DFT-r2SCAN predicts that the (201) HfTa<sub>3</sub>C<sub>4</sub> surface (Cmmm) has a surface formation energy of 1.8 J/m².
DFT-r2SCAN predicts that the (110) Pt<sub>3</sub>Si<sub>2</sub> surface (Cmcm) has a surface formation energy of 1.2 J/m².
DFT-r2SCAN gives the (102) surface of AgZn2AlTe4 (I-4) a surface formation energy of 0.3 J/m².
DFT-r2SCAN predicts that the (120) VNi<sub>2</sub>P<sub>3</sub> surface (Pmc2<sub>1</sub>) (non-spin-polarized) has a surface formation energy of 1.2 J/m².
DFT-r2SCAN predicts that the (102) surface of ZnInAlTe4 (I-4) has a surface formation energy of 0.4 J/m².
DFT-r2SCAN gives the (001) Ti<sub>2</sub>Cu surface (I4/mmm) a surface formation energy of 1.9 J/m².
DFT-r2SCAN gives the (120) surface of Cu2ZnSiS4 (Pmn21) a surface formation energy of 0.3 J/m².
r2SCAN+rVV10 predicts that the (111) CaGa<sub>2</sub>SnAs<sub>4</sub> surface (I-42m) (remark: perhaps lowered by a distortion) has a surface formation energy of 0.7 J/m².
DFT-r2SCAN predicts that the (11-1) Ag<sub>2</sub>GeS<sub>3</sub> surface (Cc) has a surface formation energy of 0.4 J/m².
DFT-r2SCAN predicts that the (131) surface of Rh2ZrSi (Cmcm) has a surface formation energy of 2.0 J/m².
r2SCAN+rVV10 predicts that the (105) AgCdInSe<sub>3</sub> surface (I-42d) has a surface formation energy of 0.5 J/m².
DFT-r2SCAN gives the (110) LiMg<sub>2</sub>Ag<sub>2</sub> surface (Cmcm) a surface formation energy of 0.8 J/m².